Within r2SCAN, K2NaCuF6 (Fm-3m) is found to have a crystallographic density Dx of 3.37 g/cm^3, an energy relative to competing phases of -45 meV/atom and a cohesive energy Ec of 3.80 eV atom⁻¹.
Within PBE, MgCuTe₂ (I4̄2d) is found to have a crystallographic density Dx of 4.75 g/cm^3, an energy relative to competing phases of 106 meV/atom, a cohesive energy Ec of 2.83 eV atom⁻¹ and a D(EF) of 0.87 per eV per atom.
Within r2SCAN, NbScLaNaO₆ (C2/m) is found to have a crystallographic density Dx of 5.15 g/cm^3, an energy relative to competing phases of -11 meV/atom and a cohesive energy Ec of 6.56 eV atom⁻¹.
Ca(OH)Cl (P63mc) was studied in r2SCAN, where its crystallographic density Dx equals 2.42 g/cm^3, its energy relative to competing phases equals -62 meV/atom and its cohesive energy Ec equals 4.49 eV atom⁻¹.